Simulation summary

Within transition-state theory on r2SCAN+rVV10, the reaction O-[C6H15Si]* + HfCl4 → O-HfCl3* + [C6H15Si]Cl at a full inhibitor layer of (tert-butyl)(dimethylamino)dimethylsilane (bound by SiMe2(tBu)(NMe2) + H* → SiC6H15* + C2H7N; 2.1 per nm²), less one molecule per cell, on OH-terminated amorphous SiO2 (4.1 OH nm⁻²) (supercell area 1.45 nm², p_gas = 10 Pa) (remark: not checked against measurements; one patch of a glass that a learned potential made; the slab has a lower form; with estimated vibrations) is found to have a log10 of the net rate per site in s⁻¹ at 150 °C, ignoring competing reactions of -14.7, a log10 of the net rate per site in s⁻¹ at 250 °C, ignoring competing reactions of -11.9 and a log10 of the net rate per site in s⁻¹ at 350 °C, ignoring competing reactions of -10.2.
Within transition-state theory on r2SCAN+rVV10, the reaction Hf(NMe2)4 → C8H23HfN4* + H* (by C-H scission; Hf(NMe2)4 = tetrakis(dimethylamido)hafnium) at a full inhibitor layer of butyltrihydroxysilane (bound by Si(nBu)(OH)3 → SiC4H11O3* + ½ H2; 5.4 per nm²) on clean W(110) surface (supercell area 1.48 nm², p_gas = 10 Pa) (remark: not checked against measurements; from a constrained structure, not a true saddle; includes a rearrangement of the surface; other bonds change too; the final products' energy is unknown; the inhibitors move aside, over an unknown barrier; with estimated vibrations) is found to have a log10 of the net rate per site in s⁻¹ at 150 °C, ignoring competing reactions of -97.5, a log10 of the net rate per site in s⁻¹ at 250 °C, ignoring competing reactions of -80.1 and a log10 of the net rate per site in s⁻¹ at 350 °C, ignoring competing reactions of -68.3.
The reaction O-H* + HfCp(NMe2)3 → O-Hf(C5H5)(NMe2)2* + HNMe2 (HfCp(NMe2)3 = (cyclopentadienyl)tris(dimethylamido)hafnium) on hydroxylated m-HfO2(-111) (2.3 terminal OH/nm², 2.3 bridging OH/nm²) (supercell area 1.31 nm², p_gas = 10 Pa) was studied in transition-state theory on ωB97M-V//r2SCAN+rVV10 (remark: r2SCAN+rVV10 missed its lab check on sticking probabilities; a lower path may exist), where its log10 of the net rate per site in s⁻¹ at 150 °C, ignoring competing reactions equals 4.1, its log10 of the net rate per site in s⁻¹ at 250 °C, ignoring competing reactions equals 4.1, its log10 of the net rate per site in s⁻¹ at 350 °C, ignoring competing reactions equals 4.0 and its log10 of the net rate per site in s⁻¹ at 450 °C, ignoring competing reactions equals 3.9.
The reaction [C6H6N]* + ZrCp(NMe2)3 → NMe2* + [C6H6N]Zr(C5H5)(NMe2)2* (ZrCp(NMe2)3 = (cyclopentadienyl)tris(dimethylamido)zirconium) at a full inhibitor layer of aniline (bound by aniline → C6H6N* + ½ H2; 4.5 per nm²), less one molecule per cell, on clean TiN(100) (supercell area 1.78 nm², p_gas = 10 Pa) was studied in transition-state theory on r2SCAN+rVV10 (remark: not checked against measurements; a product has no bond to the surface, and might desorb; other bonds change too; with estimated vibrations), where its log10 of the net rate per site in s⁻¹ at 150 °C, ignoring competing reactions equals -23.1, its log10 of the net rate per site in s⁻¹ at 250 °C, ignoring competing reactions equals -20.0 and its log10 of the net rate per site in s⁻¹ at 350 °C, ignoring competing reactions equals -17.9.
The reaction MoO2(acac)* + H2 → MoHO(OH)(acac)* on amorphous Si3N4 with 4.3 NH2 and 4.3 NH per nm², carrying the product of N-H* + MoO2(acac)2 → N-MoO2(acac)* + Hacac (supercell area 2.33 nm², p_gas = 10 Pa) was studied in transition-state theory on optB88-vdW//r2SCAN+rVV10 (remark: not checked against measurements; its edge-sharing tetrahedra may be unusually reactive; one patch of a glass that a learned potential made; the precursor's own reaction is doubtful; the product can fall back, so it assumes a further step that takes 1 s; the reference surface relaxed to a lower form; the slab has a lower form; with estimated vibrations), where its log10 of the net rate per site in s⁻¹ at 150 °C, ignoring competing reactions equals -18.9, its log10 of the net rate per site in s⁻¹ at 250 °C, ignoring competing reactions equals -17.5, its log10 of the net rate per site in s⁻¹ at 350 °C, ignoring competing reactions equals -16.5 and its log10 of the net rate per site in s⁻¹ at 450 °C, ignoring competing reactions equals -15.8.
Within transition-state theory on rev-vdW-DF2//r2SCAN+rVV10, the reaction Ru(chd)(CO)3 → Ru(chd)(CO)2* + CO* (Ru(chd)(CO)3 = tricarbonyl(1,3-cyclohexadiene)ruthenium) at a full inhibitor layer of butanethiol (bound by BuSH → C4H9S* + ½ H2; 6.1 per nm²), less one molecule per cell, on bare Cu(111) (1.48 nm² cell, gas at 10 Pa) (remark: not checked against measurements; the product can fall back, so it assumes a further step that takes 1 s; with estimated vibrations) is found to have a log10 of the net rate per site in s⁻¹ at 150 °C, ignoring competing reactions of -42.0, a log10 of the net rate per site in s⁻¹ at 250 °C, ignoring competing reactions of -36.7 and a log10 of the net rate per site in s⁻¹ at 350 °C, ignoring competing reactions of -33.1.
The reaction HfCp(NMe2)3 → Hf(C5H5)(NMe2)2* + NMe2* (HfCp(NMe2)3 = (cyclopentadienyl)tris(dimethylamido)hafnium) on Ru(0001) slab carrying a complete H adlayer in the fcc hollows (supercell area 1.01 nm², p_gas = 10 Pa) was studied in transition-state theory on rev-vdW-DF2//r2SCAN+rVV10 (remark: this method missed its lab check on sticking probabilities; a lower, reacted state exists; an approximate top, which may be no true saddle; another reaction may be faster; crowded by its periodic images; the product can fall back, so it assumes a further step that takes 1 s; with estimated vibrations), where its log10 of the net rate per site in s⁻¹ at 250 °C, ignoring competing reactions equals -18.9, its log10 of the net rate per site in s⁻¹ at 350 °C, ignoring competing reactions equals -18.7 and its log10 of the net rate per site in s⁻¹ at 450 °C, ignoring competing reactions equals -18.5.